DFT results

[AM05] antiperovskite Fe3ZnC, gold-for-zinc substitution, 1 in 8 (remark: doubtful: it includes the strain energy of another functional's geometry): substitutional energy = 0.69 eV
[HSE06 hybrid DFT] (110)-oriented Sr2MgAu surface (space group P4/mmm, no. 123), 13.4 Å film (remark: doubtful): density of states within about 0.2 eV of the Fermi energy = 0.802 states/eV per atom